{"compound": "4H-SiC", "space_group": "P6₃mc", "system": "boron-for-silicon substitution adjacent to a boron-for-silicon substitution", "method": "HSE06", "remark": "the host may rearrange around B_Si–B_Si(+2); at or just beyond a band edge in HSE06", "(2+/0) charge transition level above the VBM [eV]": -0.04, "(2+/0) charge transition level below the CBM [eV]": 3.18}
{"compound": "diamond cubic Si", "space_group": "Fd3̄m", "system": "substitutional platinum dopant adjacent to a substitutional sulfur dopant", "method": "HSE06", "remark": "shallow levels aren't counted", "highest stable q [e]": 2, "lowest charge at which the defect is stable [e]": -2}
{"compound": "W₂CrTe₂Se₄ (100)", "space_group": "Pc", "system": "terminated by Se over W, Se and Se", "method": "r2SCAN+rVV10", "vacuum work function [eV]": 4.79}
{"compound": "orthorhombic-I ZrO₂", "system": "sulfur-for-oxygen substitution, multiplicity 8, Wyckoff letter c, fractional position 0.13, 0.71, 0.37", "method": "r2SCAN with HSE06 band edges", "remark": "further charges may be stable", "emission linewidth at 300 K for electron capture by the +2 charge state [eV]": 0.88}
{"compound": "niobium vanadium oxide (NbVO₅)", "space_group": "Pnma", "system": "neutral oxygen vacancy defect, 4a site (0, 0, 0), O-rich conditions", "method": "r2SCAN", "formation energy E_f [eV]": 3.67}
{"compound": "Hf₃.₇₅Sc₁.₂₅Ge₄", "space_group": "Pnma", "system": "random substitutional alloy", "method": "r2SCAN", "alloy formation energy relative to the end members [meV per atom]": 13.8, "regular-solution coefficient of the mixing energy [eV per shared site]": 0.132, "spin magnetisation per atom [Bohr magnetons per atom]": 0.00, "mass density [g/cm3]": 9.95, "(V − V_Vegard)/V_Vegard [%]": -0.3}
{"compound": "strontium nickel fluoride (SrNi₂F₆)", "space_group": "P3̄1m", "system": "(101̄0)-oriented surface, terminated by half a layer of SrF₂ over Ni", "method": "r2SCAN+U", "sphere-integrated magnetic moment of the topmost nickel atoms [μB]": 1.71}
{"compound": "Ba2Ir3PdSb4", "space_group": "P-4m2", "system": "(001) surface, ending in Sb over IrPd", "method": "r2SCAN", "vacuum work function [eV]": 4.54}
{"compound": "RbSbS₂", "space_group": "P1̄", "system": "antisite antimony on the sulfur sublattice, 2i site at (0.29, 0.38, 0.62), under the growth conditions most favorable for the defect", "method": "r2SCAN+rVV10 with HSE06 band edges", "energy of defect formation with the Fermi level at the gap centre [eV]": 1.51}
{"compound": "Cu2BeSnSe4", "space_group": "I-4", "system": "(110) surface, ending in half a plane of Se over CuBe, from the bulk band edges", "method": "r2SCAN", "EA [eV]": 5.11}
{"compound": "InGaN2", "space_group": "Pmc21", "system": "(100) surface, ending in InN over GaN, from the bulk band edges", "method": "r2SCAN", "EA [eV]": 4.13}
{"compound": "ordered BaSe₀.₈S₀.₂ (010)", "space_group": "Immm", "system": "terminated by Ba₅Se₄S over Ba₅Se₄S, from the bulk band edges", "method": "HSE06", "EA [eV]": 2.05}